G0W0@r2SCAN predicts that Sr₃AlO₄F [P4/nmm, No. 129] has a one-shot GW band gap of 5.66 eV.
G0W0@r2SCAN gives PbGaF7 [P21] a one-shot GW band gap of 4.78 eV.
G0W0@r2SCAN predicts that NbO(PO₄) [P4/n, No. 85] has a one-shot GW band gap of 5.60 eV.
G0W0@r2SCAN gives TlRe₂O₈ [P1̄, No. 2] a one-shot GW band gap of 4.32 eV.
G0W0@r2SCAN predicts that MgCO3 [Pnma] has a one-shot GW band gap of 8.61 eV.
G0W0@r2SCAN predicts that PbTi₂O₆ [Pbcn, No. 60] has a one-shot GW band gap of 3.29 eV.
G0W0@r2SCAN predicts that Cs₂NaSiSe [P4̄2m, No. 111] has a one-shot GW band gap of 2.51 eV.
G0W0@r2SCAN predicts that KMgAs [P4/nmm, No. 129] (atoms: as cut) has a one-shot GW band gap of 2.45 eV.